Computed values

Crystal; Symmetry; Case; Functional; Remark; Result
hexagonal Pd2InTe; #187; -; PBEsol; -; compression modulus 115 GPa
trigonal VCrGaC; #156; ordered P3m1 structure with 33% unlike-atom pairs; r2SCAN; -; heat of formation -0.31 eV/atom
monoclinic La4SnSbTe2; #10; -; MACE-MPA-0 (machine-learned potential); without LO-TO splitting; highest-frequency Γ mode without LO–TO splitting 128 cm^-1
tetragonal BaCeFe2O6; #123; -; PBEsol; doubtful; "calculated density 7.241 g/cc; mean distance to the closest neighbouring atom 2.051 Å; unit cell dimension a 3.830 Å; unit-cell edge length c 7.585 Å; mean bond length between the Fe site and its 6 nearest neighbours 1.914 Å"
HfTiS3Se; Pm; +1.5% biaxial strain in the (100) plane, other dimensions held; HSE06+D3; -; "mean distance to the closest neighbouring atom 2.477 Å; smallest first-neighbour distance of sulfur 2.449 Å; longest S–neighbour distance in the first coordination sphere 2.531 Å"
C4H5N3O5; P-1; -2.4% biaxial strain in the (001) plane; r2SCAN+D3(BJ); doubtful; directionally averaged hole effective mass (harmonic mean) 3.887 m_0
monoclinic HfRu3N4; #12; -; MS2; -; average DOS within approximately ±0.2 eV of the Fermi level 0.525 states/eV per atom
C9H7P3; P-1; -; rVV10; doubtful; effective mass of electrons 1.60 m_0
monoclinic Ge2TeS3; #5; uniaxially strained by -1% along [010]; r2SCAN; -; "median energy of optical transitions 5.203 eV; energy difference ΔE with respect to the unstrained lattice 0.294 meV atom⁻¹; uniaxial stress (tension positive) -0.251 GPa"
9R-BaRuO3; R-3m; +1% biaxial strain in the (0001) plane; SevenNet-0 (machine-learned potential); -; "energy difference ΔE with respect to the unstrained lattice 1.516 meV atom⁻¹; direction-averaged in-plane stress σip (positive for tension) 1.676 GPa"
monoclinic Lu2Br5; #11; uniaxially strained by +3% along [010]; r2SCAN+SOC; doubtful: the average over energy may be far from the value at the Fermi level itself, and can even change the other way; average DOS within approximately ±0.4 eV of the Fermi level 0.369 states/eV per atom
V6AlSn; P-3; -; PBEsol; -; heat of formation -0.13 eV/atom